First-principles data

orthorhombic perovskite BaTiO₃, +4.5% strain applied along the [100] axis by PBE => minimum optical phonon frequency ω_min at the Γ point (imaginary modes negative) -282.6 1/cm, average ε∞ 5.924, static refractive index n(0) averaged over directions 2.434 [measured: unstrained BaTiO3 (P4mm): electronic permittivity = 5.8 (from n squared); unstrained BaTiO3 (orthorhombic, Amm2): refractive index = 2.395 (at 589 nm, least principal value)]